First-principles data

LDA gives a neutral Ga self-interstitial in ZrGaSe in P4/nmm (supercell size: 24 atoms) a density of states within about 0.4 eV of the Fermi level of 0.290 states/eV per atom.

HISS gives Hf3Rh2In3 in P31m a density of states within about 0.4 eV of the Fermi level of 0.318 states/eV per atom.

GGA-PBEsol predicts that Ga replacing Si in Ca3Pt4Si2 in C2/m (on 1 of 6 sublattice sites) has a density of states within about 0.4 eV of the Fermi level of 0.475 states/eV per atom.

PET-OMAD-S (machine-learned potential) gives the (100) surface of LaScPt2Zn in I-4m2 (6.1 Å film) a surface energy of 1.21 J/m2.

mTASK gives Si replacing As (site 2 of 2) in alpha-As2Se3 (on 1 of 16 sublattice sites) a calculated widest gap near the Fermi level of 1.070 eV and a calculated gap between filled and empty levels of 0.000 eV. As measured, undoped As2Se3 (P21/c) has a band gap of 2.1 eV (crystalline).

HSE predicts that Ag2TlAlS4 in I-4 has a volume of 23.5 Å³/atom.

vdW-DF3-opt1 predicts that a neutral Tc vacancy (6-fold site) in MgZn2-type ScTc2 (in the scandium-rich limit, using a cell of 36 atoms) (remark: doubtful: it includes the strain energy of another functional's geometry) has a defect formation energy of 2.34 eV.

TM gives the (0001) face of MgMn2F6 in R-3 (20.3 Å thin film) a largest spin moment on one atom of 4.584 μB.